Si [No. 227], Se dopant on the Si lattice site at the Shockley partial with 30° between its line and Burgers vector, Burgers vector 1/6⟨112⟩, line along ⟨110⟩, glide plane (111), core structure: glide set, with its core atoms paired along the line, one defect per 15.4 Å of line
functional: r²SCAN
nearest-neighbour distance of Se in the bulk, charge state +1: 2.54 Å
Löwdin atomic charge on Se in the bulk (q = +1): 0.04 e
m_Hirshfeld(Se) in the bulk, q = +1: 0.05 μ_B